Calculations on the hop of a single Ge impurity into an adjacent W vacancy in W (tungsten) [Im-3m, No. 229] (d = 2.74 Å, Δ(x, y, z) = (0.5, 0.5, 0.5) in fractional coordinates) with DFT-r2SCAN (remark: not checked against measurements) yield a migration energy E_m of 0.19 eV.
Calculations on the vacancy-mediated Si self-diffusion jump in Mo3Si (trimolybdenum silicide) [Pm-3n, No. 223] (d = 4.23 Å, Δ(x, y, z) = (0.5, 0.5, 0.5) in fractional coordinates) with DFT-PBEsol (remark: not checked against measurements) yield a migration energy E_m of 7.20 eV.
Calculations on the hop of a single Co impurity into an adjacent Rh vacancy in Rh (rhodium) [Fm-3m, No. 225] (d = 2.69 Å, Δ(x, y, z) = (0, 0.5, 0.5) in fractional coordinates) with RPBE (remark: not checked against measurements) yield a migration energy E_m of 1.18 eV.
With RPBE, we obtain for the hop of a single Mg impurity into an adjacent Mo vacancy in Mo (molybdenum) [Im-3m, No. 229] (d = 2.73 Å, Δ(x, y, z) = (0.5, 0.5, 0.5) in fractional coordinates) (remark: not checked against measurements) a migration energy E_m of 0.57 eV.
With DFT-PBEsol, we obtain for the hop of a single Ge impurity into an adjacent Cu vacancy in Cu (copper) [Fm-3m, No. 225] (d = 2.53 Å, Δ(x, y, z) = (0, 0.5, 0.5) in fractional coordinates) (remark: not checked against measurements) a migration energy E_m of 0.53 eV.
With RPBE, we obtain for the jump of one solute Rh atom into a neighboring Ru vacancy in Ru [P63/mmc] (2.64 Å jump with fractional vector 0.33, 0.67, 0.5) (remark: not checked against measurements) a migration energy E_m of 2.11 eV.
Calculations on the hop of a single Ge impurity into an adjacent Au vacancy in Au (gold) [Fm-3m, No. 225] (d = 2.92 Å, Δ(x, y, z) = (0, 0.5, 0.5) in fractional coordinates) with RPBE (remark: not checked against measurements) yield a migration energy E_m of 0.21 eV.
Calculations on the hop of a single Ti impurity into an adjacent Ir vacancy in Ir (iridium) [Fm-3m, No. 225] (d = 2.72 Å, Δ(x, y, z) = (0, 0.5, 0.5) in fractional coordinates) with RPBE (remark: not checked against measurements) yield a migration energy E_m of 1.47 eV.